Computed values

## alpha-alumina, vanadium at the aluminum position, charge -1, spin 3/2, about C3 symmetry, nucleus: Al with 6 O at 1.88 to 1.96 Å, 2.63 Å from the atom with the most spin
r2SCAN on HSE06 geometries results
quadrupole coupling eQVzz/h of ²⁷Al: 1.35 MHz
net spin on the atom (in its Voronoi cell): 0.006 electrons

## w-aluminum nitride, germanium-zinc pair (Ge_Al–Zn_Al), charge +1, spin 1/2, about C1 symmetry, nucleus: Al with 4 N at 1.86 to 1.90 Å, 1.9 Å from the atom with the most spin
HSE06 hybrid DFT results
quadrupole coupling eQVzz/h of ²⁷Al: -3.99 MHz
field-gradient asymmetry η: 0.63
net spin on the atom (in its Voronoi cell): -0.001 electrons
net s spin on the atom (in its PAW sphere): -0.003 electrons
net p spin on the atom (in its PAW sphere): -0.004 electrons
net d spin on the atom (in its PAW sphere): 0.004 electrons